The (010) surface plane of Cl3RbSn [Amm2] (19.0 Å slab) was studied in HSE06 (remark: doubtful: the cells may differ in a second way, such as a distortion that only some of them made, so their differences needn't come from the stated change), where its calculated lowest direct band-gap energy E_dir equals 2.532 eV.